[r2SCAN+U] Ni2Te3O8 (space group C2/c, monoclinic), V_{Ni}[0] center, Ni-rich: formation energy E_f = 5.10 eV
[r²SCAN] B2 YPd, (221) surface plane: electron work function = 3.12 eV
[r2SCAN+rVV10] CuGePS (space group R3m, rhombohedral): enthalpy of formation = -0.29 eV/atom
[r²SCAN] Tb4Pb2C (terbium lead carbide) (space group I4/mmm, tetragonal), P_{i} center (remark: 4f moments left out): E_bind (single P interstitial) = 0.49 eV, V(host + one P atom) − V(host) = 16.7 Å³, P-induced change in net cell magnetic moment (one atom added) = 0.00 μ_B